Simulation summary

Crystal	Space group	Case	Theory	Remark	Result
α-quartz SiO$_2$	P3$_2$21, #154	substitutional N on the O site neighboring substitutional B on the Si site, charge 0, spin 1, about C1 symmetry, nucleus: O with 2 Si at 1.59 to 1.62 Å, 2.63 Å from the atom with the most spin	PBEsol on HSE06 geometries	the ground state is unsure; HSE06, which gave the structure, may spread the hole too far	isotropic ¹⁷O hyperfine coupling a -6.82 MHz; axial ¹⁷O hyperfine coupling b (A∥ = a + 2b) -2.93 MHz; quadrupole coupling eQVzz/h of ¹⁷O -4.85 MHz; net spin on the atom (in its Voronoi cell) 0.040 electrons
Nb$_4$CuSi	P4/mcc, #124	at the r2SCAN equilibrium geometry	PBEsol	-	ballistic conductance per area (across the (001) plane) 0.666 ×10¹⁵ S/m²; ballistic conductance per area (across the (100) plane) 0.414 ×10¹⁵ S/m²; ballistic conductance per area (across the (110) plane) 0.426 ×10¹⁵ S/m²; ballistic conductance per area (across the (101) plane) 0.604 ×10¹⁵ S/m²; ballistic conductance per area (across the (111) plane) 0.571 ×10¹⁵ S/m²
bare W(110)	-	reaction MoO2Cl2 → MoO2Cl* + Cl* at a full inhibitor layer of bis(dimethylamino)dimethylsilane (bound by SiMe2(NMe2)2 → SiC4H12N* + C2H6N*; 1.3 per nm²), less one molecule per cell,, 1.48 nm² cell, gas at 10 Pa	transition-state theory on r2SCAN+rVV10	not checked against measurements; an upper limit; with estimated vibrations	log10 of the reaction probability per collision (400 °C) 0.0
CH$_3$C(CH)OH on the (10-11) surface of ruthenium	-	-	optB88-vdW//rev-vdW-DF2	the same calculation in rev-vdW-DF2 missed its lab check	formation energy (against CH4(g), H2O(g) and H2(g)) 1.91 eV
the reaction IrCp(CO)2(g) + 2 Al(CH3)3(g) → IrAl(s) + Al(CH3)2Cp(g) + C2H4(g) + 2 CO(g) + 2 CH4(g)	-	-	optB88-vdW//rev-vdW-DF2	this method missed its lab check, putting depositions too far uphill	electronic reaction energy -1.24 eV; reaction free energy with each gas at 1 bar (200 °C) -2.83 eV; reaction free energy with each gas at 1 bar (300 °C) -3.15 eV; reaction free energy with each gas at 1 bar (400 °C) -3.45 eV
a-InGaZnO (In:Ga:Zn = 4:1:1)	-	Ga atom (bonded to 4 O; to 5 O without the defect; 2.87 Å from the defect) at an O vacancy holding one H (charge +1; as H on metal; the missing O was bonded to 2 In and 1 Ga; nearest metals In at 2.0 Å, In at 2.2 Å, Ga at 2.9 Å, In at 3.3 Å and In at 3.9 Å)	LAK on r2SCAN geometries	such values missed their lab check; a learned potential made the glass; includes a lasting rearrangement of the glass	quadrupole coupling C_Q of ⁷¹Ga -25.2 MHz
PF3 adsorbed on Mo(110) precovered with 3.4 I per nm²	-	1.75 nm² cell	optB88-vdW//rev-vdW-DF2	the same calculation in rev-vdW-DF2 missed its lab check on clean surfaces; the clean surface's cell may differ in width	change in adsorption energy from the clean surface (positive if weaker) -0.11 eV
amorphous InGaZnO4 (cooled at 270 K/ps)	-	In atom (bonded to 6 O at 2.03 to 2.39 Å), defect-free, quenched sample 1	HSE06 on r2SCAN geometries	such values missed their lab check, which had only other elements; a learned potential made the glass	quadrupole coupling C_Q of ¹¹⁵In -284 MHz
conversion of Ta(NH)Cl$_5$* to Ta(HCl)NCl$_4$* on N-terminated ε-TaN(10-11)	-	-	harmonic transition-state theory on RPBE//rev-vdW-DF2	the path may rise further; only an estimate, as no saddle converged	log10 of the forward rate constant in s⁻¹ (200 °C) 6.9; log10 of the forward rate constant in s⁻¹ (300 °C) 8.0; log10 of the forward rate constant in s⁻¹ (400 °C) 8.8; log10 of the backward rate constant in s⁻¹ (300 °C) 10.4
F-loss channel forming TaFCl$_3$⁻ in DEA to gaseous TaF$_2$Cl$_3$	-	-	r2SCAN-D4//ωB97X-D3(BJ)	not checked against measurements	thermochemical threshold energy at 0 K 3.97 eV
gas-phase reaction [InCl2(OAc)]2 → 2 InCl2(OAc)	-	-	a collision-limit estimate on r2SCAN-D4//PBE0-D3(BJ)	not checked against measurements	log10 of an upper bound on the high-pressure rate constant in s⁻¹ (200 °C) 8.1; log10 of an upper bound on the high-pressure rate constant in s⁻¹ (300 °C) 10.0; log10 of an upper bound on the high-pressure rate constant in s⁻¹ (400 °C) 11.4
hydrogen-covered silicon (001) 2×1 surface	-	reaction SnCl4(g) + H* → SnCl3* + HCl(g) (exchange with a surface group; the two bonds swap partners) at a surface Ge atom next to Si, lateral cell area of 2.36 nm²	rev-vdW-DF2//r2SCAN+rVV10	not checked against measurements; a lower path may exist	activation barrier (from the adsorbed state) 1.11 eV; transition-state energy (relative to the separated reactants) 0.75 eV; reverse barrier (from the adsorbed products) 1.62 eV; overall barrier (largest rise from any state to a later one, desorption included) 1.11 eV
Li2PdAl	F-43m	r2SCAN structure	PBEsol + Boltzmann transport with a constant mean free path	not checked against measurements	transverse orbital magnetoresistance Δρ/ρ (averaged over three axes, with field times mean free path at 100 T nm) 0.44 %; transverse orbital magnetoresistance Δρ/ρ (averaged over three axes, with field times mean free path at 1000 T nm) 18 %; longitudinal orbital magnetoresistance Δρ/ρ (averaged over three axes, with field times mean free path at 100 T nm) 0.18 %; longitudinal orbital magnetoresistance Δρ/ρ (averaged over three axes, with field times mean free path at 1000 T nm) 6.2 %
Ge(100)-(2×1), with one H on each dimer atom	-	band of the antisymmetric Hf-Cl stretch of Cl bonded to Hf (2 modes per cell) at the reacting site after the step Ge-H* + HfCl4 → Ge-HfCl3* + HCl, 1.3 nm² cell	rev-vdW-DF2	the product may have lower forms	mean length of the stretching bonds 2.312 Å
PbTe	Fm-3m	slip by 1/6[-1-12] on (111)	LDA on r2SCAN geometries	not checked against measurements; the crystal is soft or unstable, so it depends on the cell's height	unstable stacking fault energy (relaxed only along the normal) 356 mJ/m²; fault energy after the whole slip (relaxed only along the normal) 325 mJ/m²
the gas-phase dissociative ionization e⁻ + ZrCl3(OEt) → ZrCl3 + OEt⁺ (rearranged) + 2 e⁻	-	-	PBE0-D3(BJ)//ωB97X-D3(BJ)	not checked against measurements	thermochemical threshold energy at 0 K 11.23 eV
two-atom system of uncharged K and Zr in free space	-	energy: CM frame, scattering: classical, potential: repulsive part, state: lowest found	scalar-relativistic LDA	not checked against measurements	momentum-transfer cross section (at 100 eV) 4.20 Å²; momentum-transfer cross section (at 300 eV) 2.50 Å²; momentum-transfer cross section (at 1000 eV) 1.26 Å²; momentum-transfer cross section (at 3000 eV) 0.604 Å²
hydroxylated monoclinic HfO2(-111), with 2.3 terminal OH and 2.3 bridging OH per nm²	-	C atom (in C3H9Si; bonded to 3 H and Si; one of 3 alike) of the adsorbed product of the step O-H* + SiMe3Cl → O-SiMe3* + HCl, coverage 0.76 per nm²	r2SCAN on r2SCAN+rVV10 geometries	the product may have lower forms	Bader charge of C (ground state) -0.73 e; Bader charge of C (with the core hole, counting its charge) -1.38 e; adsorbate's gain of Bader electrons with the core hole (which overstates the charge transfer) 0.09; range of the initial-state C 1s shifts over the like atoms (highest less lowest) 0.24 eV
Si	-	substitutional Rh, optimal growth conditions for doping, Rh at -1.72 eV and Si at 0 eV on a chemical-potential scale where the pure elements are 0	r2SCAN with HSE06 band edges	not checked against measurements	formation energy with Fermi level at valence band top (charge +1) 1.69 eV; formation energy with Fermi level at valence band top (charge 0) 2.31 eV; formation energy with Fermi level in mid gap 2.26 eV
gaseous SnCl2(OEt)	-	name: dichloro(ethoxo)tin	ωB97M-V//ωB97X-D3(BJ)	the ion is at best metastable	change in the cation's energy on relaxing from the neutral's geometry -0.95 eV
iPr-dad adsorbed on Al/Co-terminated CoAl(110)	-	iPr-dad: 1,4-diisopropyl-1,4-diazabutadiene	detailed balance with unit sticking on RPBE//rev-vdW-DF2	the same calculation in rev-vdW-DF2 missed its lab check on binding energies	log10 of the desorption rate constant in s⁻¹ (200 °C) 10.6; log10 of the desorption rate constant in s⁻¹ (300 °C) 12.2; log10 of the desorption rate constant in s⁻¹ (400 °C) 13.3
wurtzite-structure AlN with an overall cation-site Sc fraction of 25% and the dopants filling adjacent cation layers along c in turn	-	monodomain state, Al$_{36}$Sc$_{12}$N$_{48}$ cell at its equilibrium lattice parameters	r²SCAN	-	elastic constant C11 334 GPa; elastic constant C12 120 GPa; elastic constant C13 117 GPa; elastic constant C33 311 GPa; elastic constant C44 67 GPa
amorphous In-Ga-O with In:Ga = 1:2	-	Ga atom (bonded to 4 O; 3.01 Å from the defect) at an O vacancy holding one H (charge +1; as H on metal; the missing O was bonded to 2 In and 1 Ga; nearest metals Ga at 1.9 Å, In at 2.2 Å, In at 2.4 Å, Ga at 3.0 Å and Ga at 3.4 Å)	r²SCAN	such values missed their lab check; a learned potential made the glass	quadrupole coupling C_Q of ⁷¹Ga -12.0 MHz; field-gradient asymmetry η 0.61
AlN(10-10) fully covered with Al–NH$_2$ and N–H groups (one adsorbate per top-layer Al or N)	-	band of the antisymmetric N-H stretch of weakly hydrogen-bonded NH2 bonded to Al (6 modes per cell), A$_{cell}$ = 0.9 nm²	rev-vdW-DF2	-	mean length of the stretching bonds 1.023 Å